Computed values

formula	space group	theory	lowest plasma frequency of any direction [eV]	highest plasma frequency of any direction [eV]	plasma frequency along a [eV]	plasma frequency along b [eV]	plasma frequency along c [eV]	root-mean-square Fermi velocity [10⁵ m/s]
ScTiN2	R-3m, No. 166	r²SCAN	5.59	5.74	5.74	5.74	5.59	6.23
HfTiC2	R-3m	r²SCAN	3.74	3.89	3.74	3.74	3.89	7.12
In3Te4	R-3m, No. 166	r2SCAN+rVV10	1.62	3.76	3.76	3.76	1.62	8.26
LaIrSi3	I4mm, No. 107	r²SCAN	4.00	4.07	4.00	4.00	4.07	6.03
Nb2Be17	R-3m, No. 166	r²SCAN	4.33	4.64	4.33	4.33	4.64	5.87
Ti2GeSi3	Pmmn	r²SCAN	1.94	3.47	3.13	3.47	1.94	4.60
TiGe	Pnma, No. 62	r²SCAN	1.98	2.06	1.98	2.01	2.06	3.53
Ti3V2Ge3	P63/mcm	r²SCAN	1.44	2.47	1.44	1.44	2.47	2.19